Computed values

ordered Ge<sub>0.5</sub>Si<sub>0.5</sub> (P2<sub>1</sub>) / r²SCAN / average QTAIM charge of Ge -0.18 e / average QTAIM charge of Si 0.18 e
La<sub>4</sub>As<sub>3</sub>F (Cmmm) / r2SCAN+rVV10 / average QTAIM charge of La 1.56 e / average QTAIM charge of As -1.78 e / average QTAIM charge of F -0.91 e
Y<sub>6</sub>ZnSi<sub>2</sub>S<sub>14</sub> (P3) / r²SCAN / average QTAIM charge of Y 2.06 e / average QTAIM charge of Zn 0.98 e / average QTAIM charge of Si 2.72 e / average QTAIM charge of S -1.34 e
Ca2RuAl3 (R-3m) / r²SCAN / average QTAIM charge of Ca 1.28 e / average QTAIM charge of Ru -2.31 e / average QTAIM charge of Al -0.09 e
Cs<sub>4</sub>OF<sub>2</sub> (Pbam) / r2SCAN+rVV10 / average QTAIM charge of Cs 0.81 e / average QTAIM charge of O -1.44 e / average QTAIM charge of F -0.89 e
RbSeO<sub>2</sub>Cl (P2<sub>1</sub>/m) / r²SCAN / average QTAIM charge of Rb 0.90 e / average QTAIM charge of Se 1.85 e / average QTAIM charge of Cl -0.59 e / average QTAIM charge of O -1.08 e
zinc titanium nitride (ZnTiN<sub>2</sub>) (Pna2<sub>1</sub>) / r²SCAN / average QTAIM charge of Zn 1.13 e / average QTAIM charge of Ti 2.04 e / average QTAIM charge of N -1.59 e
C<sub>16</sub>H<sub>15</sub>ClN<sub>4</sub>O<sub>2</sub> (P-1) / r2SCAN+rVV10 / average QTAIM charge of C 0.42 e / average QTAIM charge of H 0.07 e / average QTAIM charge of O -1.23 e / average QTAIM charge of N -1.27 e / average QTAIM charge of Cl -0.26 e